Task: estimate the LDA+U result for ordered Ta0.5Nb0.5VO5 (Amm2) (+3% equibiaxial strain in (001), other strain components zero) (remark: doubtful).
Answer: hole mass (harmonic mean over directions) 2.246 m_e

Task: estimate the GGA-PBE result for ordered Na0.5Li0.5Ta0.5Nb0.5O3 (R3).
Answer: hole mass (harmonic mean over directions) 2.540 m_e

Task: estimate the GGA-PBEsol result for Li3BiTe3 (R3c).
Answer: hole mass (harmonic mean over directions) 0.569 m_e, shear modulus (Hill average) 9.83 GPa, Young's modulus (Hill average) 25.19 GPa, elastic constant C11 35.69 GPa and elastic constant C12 15.56 GPa

Task: estimate the r²SCAN result for CuAlSSe (R3m).
Answer: hole mass (harmonic mean over directions) 0.442 m_e

Q: What does PBE+D3(BJ) give for Cs2AgInCl6 double perovskite (Fm-3m) (remark: doubtful)?
A: The hole mass (harmonic mean over directions) is 0.689 m_e.

Q: What does r²SCAN give for Al3PAs2 (Imm2) (+2% uniaxial strain parallel to [010])?
A: The hole mass (harmonic mean over directions) is 0.297 m_e, the energy relative to the unstrained cell is 3.296 meV/atom and the uniaxial stress, positive in tension is 2.374 GPa.

Q: What does revPBE give for ordered Sn0.2Ge0.8Se (R3m)?
A: The hole mass (harmonic mean over directions) is 0.580 m_e.

Task: estimate the DFT-LDA result for Na3NbSe4 (I-43m).
Answer: hole mass (harmonic mean over directions) 0.568 m_e, shear modulus (Hill average) 5.59 GPa, Young's modulus (Hill average) 15.74 GPa, elastic constant C11 50.35 GPa and elastic constant C12 17.01 GPa